Simulation summary

Q: What does r2SCAN+D3(BJ) give for HfZrTiTe3Se3 in Cm?
A: The D_calc is 6.390 g/cm³, the nearest-neighbor distance averaged over all atoms is 2.679 angstrom, the lattice parameter along the a axis is 14.45 angstrom, the unit-cell parameter b is 3.795 angstrom, the cell parameter along the c axis is 9.325 angstrom and the angle between the a and c axes of the conventional cell is 107.7 deg.

Task: estimate the GGA-PBEsol result for RuRhNi2Cu8 in I4/mmm.
Answer: D_calc 9.917 g/cm³, nearest-neighbor distance averaged over all atoms 2.495 angstrom, lattice parameter along the a axis 3.604 angstrom, cell parameter along the c axis 21.39 angstrom, average nearest-neighbor distance around Rh (CN = 12) 2.600 angstrom and average nearest-neighbor distance around Ru (CN = 12) 2.600 angstrom

Q: What does r²SCAN give for Ni8Pd2Al5Ga in I4/mmm?
A: The D_calc is 7.694 g/cm³, the nearest-neighbor distance averaged over all atoms is 2.475 angstrom, the lattice parameter along the a axis is 5.420 angstrom, the cell parameter along the c axis is 13.03 angstrom, the average nearest-neighbor distance around Al (CN = 12) is 2.571 angstrom and the average nearest-neighbor distance around Ga (CN = 12) is 2.527 angstrom.

Task: estimate the r²SCAN result for Hf6Ta2Si2GeC in C2.
Answer: D_calc 12.77 g/cm³, nearest-neighbor distance averaged over all atoms 2.624 angstrom, lattice parameter along the a axis 5.121 angstrom, unit-cell parameter b 9.022 angstrom, cell parameter along the c axis 8.856 angstrom and angle between the a and c axes of the conventional cell 90.35 deg

Task: estimate the r²SCAN result for Mg2In2La2PtLi in P1.
Answer: D_calc 6.579 g/cm³, nearest-neighbor distance averaged over all atoms 2.806 angstrom, average nearest-neighbor distance around Mg (CN = 12) 3.236 angstrom and average nearest-neighbor distance around In (CN = 12) 3.235 angstrom

Task: estimate the HSE result for MnZnGa4O8 in F-43m.
Answer: D_calc 5.890 g/cm³, nearest-neighbor distance averaged over all atoms 1.995 angstrom, lattice parameter along the a axis 8.409 angstrom, average nearest-neighbor distance around Zn (CN = 4) 1.997 angstrom and average nearest-neighbor distance around Mn (CN = 4) 2.024 angstrom

Q: What does GGA-PBEsol give for Li3Al2GaO6 in C2/m?
A: The D_calc is 3.998 g/cm³, the nearest-neighbor distance averaged over all atoms is 1.966 angstrom, the lattice parameter along the a axis is 4.923 angstrom, the unit-cell parameter b is 8.526 angstrom, the cell parameter along the c axis is 5.035 angstrom and the angle between the a and c axes of the conventional cell is 109.0 deg.

Task: estimate the r²SCAN result for Mg5Zr3Ta in Imm2.
Answer: D_calc 4.820 g/cm³, nearest-neighbor distance averaged over all atoms 2.971 angstrom, lattice parameter along the a axis 3.881 angstrom, unit-cell parameter b 10.15 angstrom, cell parameter along the c axis 10.07 angstrom and average nearest-neighbor distance around Zr (CN = 12) 3.146 angstrom

Q: What does HSE give for BaMg2Te2S in Imm2?
A: The D_calc is 4.437 g/cm³, the nearest-neighbor distance averaged over all atoms is 2.787 angstrom, the average nearest-neighbor distance around S (CN = 2) is 2.561 angstrom and the average nearest-neighbor distance around Te (CN = 2) is 2.808 angstrom.

Q: What does r²SCAN give for RhCuAg7 in Imm2?
A: The D_calc is 10.48 g/cm³, the nearest-neighbor distance averaged over all atoms is 2.761 angstrom, the lattice parameter along the a axis is 4.073 angstrom, the unit-cell parameter b is 8.483 angstrom, the cell parameter along the c axis is 8.453 angstrom and the average nearest-neighbor distance around Cu (CN = 12) is 2.820 angstrom.

Q: What does r2SCAN+rVV10 give for MoVPtWSe8 in P2?
A: The D_calc is 7.497 g/cm³, the nearest-neighbor distance averaged over all atoms is 2.471 angstrom, the lattice parameter along the a axis is 5.958 angstrom, the unit-cell parameter b is 6.929 angstrom, the cell parameter along the c axis is 6.212 angstrom and the angle between the a and c axes of the conventional cell is 90.52 deg.

Q: What does r²SCAN give for Hg4Zn5CdS6Te4 in Cm?
A: The D_calc is 6.177 g/cm³, the nearest-neighbor distance averaged over all atoms is 2.480 angstrom, the lattice parameter along the a axis is 34.66 angstrom, the unit-cell parameter b is 4.175 angstrom, the cell parameter along the c axis is 7.241 angstrom and the angle between the a and c axes of the conventional cell is 93.94 deg.

Task: estimate the r²SCAN result for TaMnNiRh5 in Pmmm.
Answer: D_calc 12.15 g/cm³, nearest-neighbor distance averaged over all atoms 2.662 angstrom, lattice parameter along the a axis 3.736 angstrom, unit-cell parameter b 5.416 angstrom, cell parameter along the c axis 5.465 angstrom and average nearest-neighbor distance around Rh (CN = 12) 2.698 angstrom

Task: estimate the r²SCAN result for Al3In2P3Sb2 in Imm2.
Answer: D_calc 4.166 g/cm³, nearest-neighbor distance averaged over all atoms 2.468 angstrom, lattice parameter along the a axis 4.187 angstrom, unit-cell parameter b 20.88 angstrom, cell parameter along the c axis 5.900 angstrom and average nearest-neighbor distance around In (CN = 4) 2.634 angstrom

Q: What does r²SCAN give for YAg3Pd8Bi4 in I4/mmm?
A: The D_calc is 11.45 g/cm³, the nearest-neighbor distance averaged over all atoms is 2.861 angstrom, the lattice parameter along the a axis is 6.895 angstrom, the cell parameter along the c axis is 12.81 angstrom, the average nearest-neighbor distance around Y (CN = 14) is 3.104 angstrom and the average nearest-neighbor distance around Ag (CN = 14) is 3.071 angstrom.

Q: What does r²SCAN give for Al3In2P2Sb3 in Imm2?
A: The D_calc is 4.442 g/cm³, the nearest-neighbor distance averaged over all atoms is 2.505 angstrom, the lattice parameter along the a axis is 4.300 angstrom, the unit-cell parameter b is 21.18 angstrom, the cell parameter along the c axis is 6.057 angstrom and the average nearest-neighbor distance around In (CN = 4) is 2.705 angstrom.

Task: estimate the HSE result for RbInSe2 in C2/m.
Answer: D_calc 5.152 g/cm³, nearest-neighbor distance averaged over all atoms 2.952 angstrom and average nearest-neighbor distance around Se (CN = 3) 2.795 angstrom

Q: What does r²SCAN give for SrCa3Ag3Pd in Pmm2?
A: The D_calc is 5.229 g/cm³, the nearest-neighbor distance averaged over all atoms is 3.144 angstrom, the lattice parameter along the a axis is 5.216 angstrom, the unit-cell parameter b is 5.255 angstrom, the cell parameter along the c axis is 7.390 angstrom and the average nearest-neighbor distance around Pd (CN = 14) is 3.402 angstrom.

Q: What does r²SCAN give for Zn6Te5Se in I222?
A: The D_calc is 6.139 g/cm³, the nearest-neighbor distance averaged over all atoms is 2.617 angstrom, the lattice parameter along the a axis is 4.275 angstrom, the unit-cell parameter b is 7.310 angstrom, the cell parameter along the c axis is 19.20 angstrom and the average nearest-neighbor distance around Te (CN = 4) is 2.684 angstrom.

Task: estimate the r²SCAN result for Y4Zn4AlPb in P4/m.
Answer: D_calc 6.313 g/cm³, nearest-neighbor distance averaged over all atoms 2.760 angstrom, lattice parameter along the a axis 7.063 angstrom, cell parameter along the c axis 4.489 angstrom, average nearest-neighbor distance around Pb (CN = 4) 2.903 angstrom and average nearest-neighbor distance around Al (CN = 4) 2.693 angstrom

Q: What does HSE06+D3 give for Ga2AlInSe6 in Cm?
A: The D_calc is 5.131 g/cm³, the nearest-neighbor distance averaged over all atoms is 2.436 angstrom, the lattice parameter along the a axis is 20.13 angstrom, the unit-cell parameter b is 3.851 angstrom, the cell parameter along the c axis is 6.305 angstrom and the angle between the a and c axes of the conventional cell is 91.20 deg.

Task: estimate the HSE result for Cs2K2Mg4SbAs3 in I4mm.
Answer: D_calc 3.506 g/cm³, nearest-neighbor distance averaged over all atoms 3.024 angstrom, lattice parameter along the a axis 6.606 angstrom, cell parameter along the c axis 17.10 angstrom, average nearest-neighbor distance around Sb (CN = 4) 2.887 angstrom and average nearest-neighbor distance around As (CN = 4) 2.741 angstrom

Q: What does r²SCAN give for Co4W2SiGe3 in Amm2?
A: The D_calc is 10.84 g/cm³, the nearest-neighbor distance averaged over all atoms is 2.318 angstrom, the lattice parameter along the a axis is 5.057 angstrom, the unit-cell parameter b is 5.055 angstrom, the cell parameter along the c axis is 10.18 angstrom and the average nearest-neighbor distance around Si (CN = 5) is 2.221 angstrom.

Task: estimate the r²SCAN result for Ta3NbS10 in P1.
Answer: D_calc 5.124 g/cm³, nearest-neighbor distance averaged over all atoms 2.292 angstrom, lattice parameter along the a axis 6.273 angstrom, unit-cell parameter b 6.775 angstrom, cell parameter along the c axis 8.205 angstrom and average nearest-neighbor distance around Ta (CN = 6) 2.495 angstrom

Task: estimate the r²SCAN result for Sc2Co3Au4 in Fmmm.
Answer: D_calc 12.20 g/cm³, nearest-neighbor distance averaged over all atoms 2.647 angstrom, lattice parameter along the a axis 4.898 angstrom, unit-cell parameter b 8.669 angstrom, cell parameter along the c axis 13.53 angstrom and average nearest-neighbor distance around Au (CN = 13) 2.918 angstrom

Q: What does HSE give for Ti3Fe5RuGe3 in Imm2?
A: The D_calc is 8.530 g/cm³, the nearest-neighbor distance averaged over all atoms is 2.469 angstrom, the lattice parameter along the a axis is 4.082 angstrom, the unit-cell parameter b is 12.24 angstrom, the cell parameter along the c axis is 5.779 angstrom and the average nearest-neighbor distance around Ge (CN = 14) is 2.666 angstrom.

Task: estimate the HSE result for Bi2LaAlO6 in R3.
Answer: D_calc 7.767 g/cm³, nearest-neighbor distance averaged over all atoms 2.057 angstrom, lattice parameter along the a axis 5.866 angstrom, cell parameter along the c axis 14.63 angstrom, average nearest-neighbor distance around Al (CN = 6) 1.975 angstrom and average nearest-neighbor distance around La (CN = 6) 2.402 angstrom

Task: estimate the r²SCAN result for Pt6AgAu3Cu4 in P1.
Answer: D_calc 16.93 g/cm³, nearest-neighbor distance averaged over all atoms 2.652 angstrom, lattice parameter along the a axis 4.859 angstrom, unit-cell parameter b 7.173 angstrom, cell parameter along the c axis 7.174 angstrom and average nearest-neighbor distance around Ag (CN = 12) 2.791 angstrom

Task: estimate the r²SCAN result for Cs2Na2MgCd3Sb4 in Cm.
Answer: D_calc 4.871 g/cm³, nearest-neighbor distance averaged over all atoms 3.074 angstrom, lattice parameter along the a axis 20.98 angstrom, unit-cell parameter b 4.858 angstrom, cell parameter along the c axis 8.452 angstrom and angle between the a and c axes of the conventional cell 113.3 deg

Q: What does r²SCAN give for TaNi2Al2Ge in I4/mmm?
A: The D_calc is 8.835 g/cm³, the nearest-neighbor distance averaged over all atoms is 2.530 angstrom, the lattice parameter along the a axis is 3.999 angstrom, the cell parameter along the c axis is 19.98 angstrom, the average nearest-neighbor distance around Al (CN = 4) is 2.473 angstrom and the average nearest-neighbor distance around Ge (CN = 4) is 2.495 angstrom.

Task: estimate the GGA-PBEsol result for ZnHg7Se2Te4S2 in P1.
Answer: D_calc 7.715 g/cm³, nearest-neighbor distance averaged over all atoms 2.560 angstrom, lattice parameter along the a axis 8.384 angstrom, unit-cell parameter b 8.431 angstrom, cell parameter along the c axis 8.632 angstrom and average nearest-neighbor distance around Zn (CN = 4) 2.487 angstrom

Q: What does r²SCAN give for Ag3Hg2In3Te6Se2 in P1?
A: The D_calc is 6.295 g/cm³, the nearest-neighbor distance averaged over all atoms is 2.716 angstrom, the lattice parameter along the a axis is 6.431 angstrom, the unit-cell parameter b is 6.446 angstrom, the cell parameter along the c axis is 12.68 angstrom and the average nearest-neighbor distance around Te (CN = 4) is 2.811 angstrom.